DFT results

Formula	System	Method	Remark	Result
polar orthorhombic (Pca21) HfO2 with Lu on 12.5% of the cation sites and compensating vacancies on 3.12% of the O sites	zero stress, single Hf28Lu4O62 SQS cell, homogeneous polarization switching with polar and spacer layers interchanged	HSE06 on r²SCAN+rVV10 geometries	not checked against measurements	barrier height for polarization switching 47.8 meV per formula unit
polar orthorhombic (Pca21) Hf0.5Zr0.5O2	(111) film, ε_xx = ε_yy = -3%, single SQS cell (Hf16Zr16O64), lowest unconstrained switching pathway found, 32 f.u. switched	HSE06 on r²SCAN+rVV10 geometries	not checked against measurements; the path passes a structure below both polar states	barrier height for polarization switching 24.0 meV per formula unit
Sc-substituted polar orthorhombic HfO2 with Sc on 6.25% of cation sites, having compensating vacancies on 1.56% and uncompensated vacancies on 1.56% of its O sites	no applied stress, one quasirandom Hf30Sc2O62 supercell, single-domain homogeneous reversal by way of the T phase (P4_2/nmc)	LDA	not checked against measurements	barrier height for polarization switching 65.6 meV per formula unit; ΔE(reversed − initial), same dopant site occupancy 14.1 meV per formula unit; spontaneous polarisation along c, taken as half the switched charge 53.2 μC/cm²
Sn-doped polar orthorhombic ZrO2 (Pca2₁) with Sn on 6.25% of cation sites	zero stress, single Zr30Sn2O64 SQS cell, homogeneous polarization switching with polar and spacer layers interchanged	PBEsol	not checked against measurements; another path to the same state is lower	barrier height for polarization switching 84.2 meV per formula unit
polar orthorhombic (Pca21) ZrO2 with Ca on 3.12% of the cation sites and compensating vacancies on 1.56% of the O sites	(001) film at +1% biaxial strain, one quasi-random Zr31CaO63 cell, uniform polarization reversal with oxygen crossing the cation planes, through Pbcm	r2SCAN	not checked against measurements	barrier height for polarization switching 149.9 meV per formula unit; ΔE(reversed − initial), same dopant site occupancy 0.0 meV per formula unit; spontaneous polarisation along c, taken as half the switched charge 68.1 μC/cm²
Pca2₁ HfO2 with Y on 3.12% and Ta on 3.12% of the cation sites	0 GPa, one Hf30YTaO64 quasirandom supercell, spatially uniform +P to −P switching, cross-plane oxygen motion through Pbcm	r2SCAN	not checked against measurements	barrier height for polarization switching 178.3 meV per formula unit; ΔE(reversed − initial), same dopant site occupancy 0.3 meV per formula unit; spontaneous polarisation along c, taken as half the switched charge 69.4 μC/cm²
B-doped wurtzite AlN with B on 25% of cation sites, filling adjacent (0001) planes one after another	mechanically free, Al36B12N48 cell, homogeneous polarity inversion along the layered hexagonal pathway	r2SCAN	not checked against measurements	barrier height for polarization switching 565.5 meV per formula unit; ΔE(reversed − initial), same dopant site occupancy -0.1 meV per formula unit
polar orthorhombic (Pca21) ZrO2 with B on 6.25% of the cation sites and compensating vacancies on 1.56% of the O sites	stress-free, one quasi-random Zr30B2O63 cell, uniform polarization reversal through the tetragonal structure	r2SCAN	not checked against measurements; the saddle didn't fully converge; the tetragonal structure is distorted	barrier height for polarization switching 66.4 meV per formula unit